Crystal	Symmetry	System	Method	Remark	net spin moment [μ_B/atom]	experiment
CoAl2	Fm-3m	on the lattice of PtAl2	DFT (PBEsol)	-	0.00	-
PtErP	F4̄3m	-	WC	-	0.93	-
HfRhCo4	F-43m	on the lattice of NbRhCo4	OFR2	-	1.06	-
Co₃YB₂	P6/mmm	fixed ScCo₃B₂ cell	r2SCAN meta-GGA	doubtful	0.15	-
Sr2AuCoSi2	P-4m2	-	HSE06 hybrid DFT	not the ground state	0.32	-
GaCo₂Sc₃	P4/mmm	-	r2SCAN meta-GGA	-	0.18	-
Zn₂Mn₆CN	Fm3̄m	-	LDA (VWN)	-	1.37	-
Ir₃Fe	P4/mmm	under biaxial strain of +2.25% in the (001) plane, other dimensions fixed	r2SCAN meta-GGA	-	0.00	-
TaCrSrBaO₆	F4̄3m	under an applied pressure of 6 GPa	HSE12	not the ground state	0.30	-
PtCoF₆	R3̄	under biaxial strain of +1.6% in the (101̄0) plane, other dimensions fixed	r2SCAN meta-GGA	-	0.38	-
Fr2MnCl6	Fm-3m	-	MGGAC	-	0.33	-
MnSb2	Pnnm	-	DFT (PBEsol)	-	0.34	-
SrVNiAs2	I-4m2	-	PBEsol+U	-	0.20	-
GaCo₂Y₃	P4/mmm	under biaxial strain of -2.25% in the (001) plane, other dimensions fixed	HLE17	doubtful	0.17	-
FeCl₄ (iron tetrachloride)	Cmmm	-	rVV10	-	0.00	-
VCrBa₂SO₅	I4mm	fixed Ba₂CrNbSO₅ cell	HSE06 hybrid DFT	-	0.30	-
PbNi₂O₄	Fd3̄m	-	r2SCAN meta-GGA	-	0.57	-
NiFe5	P2/m	-	r2SCAN meta-GGA	-	2.43	-
V2Pt2S6TeSe	Cm	-	MS1	-	0.17	-
PuCs₂Br₃Cl₃	P1	-	HSE06 hybrid DFT	-	0.44	-
Zn₂BeMnO₄	I4̄2m	uniaxial [110] strain of -2.4%	AM05	-	0.62	-
Ti2CuPdAl2	C2/m	on the lattice of Zr2CuPdAl2	HSE06 hybrid DFT	-	0.56	-
Co2Si	Fm-3m	-2% biaxial strain in the (001) plane	DFT-LDA	-	0.10	-
MnCdZnO3	P-3m1	on the lattice of MgCdZnO3	DFT (PBEsol)	-	0.82	-
CrRbS₂	R3m	-	DFT-LDA	-	0.75	-
Ba3NiO4	R-3c	+2.4% uniaxial strain along [11-20], other dimensions held	r2SCAN+rVV10	-	0.25	-
HfFeF₆	R3̄m	-	r2SCAN+rVV10	-	0.50	-
Sr2IrRuFe2Sn4	C222	-	r2SCAN meta-GGA	-	0.57	-
GaHfCo₂	P4/mmm	+3% equibiaxial strain in (001)	r2SCAN meta-GGA	-	0.26	unstrained GaHfCo2 (Heusler): saturation moment per atom 0.15 μB
TiV2S4Se2	P-3m1	-	vdW-DF	-	0.23	-
Fe2Co3	I4/mmm	-	HSE06 hybrid DFT	-	2.32	-
TiCrSi₃C₅	P3m1	+1% equibiaxial strain in (0001)	N12	-	0.20	-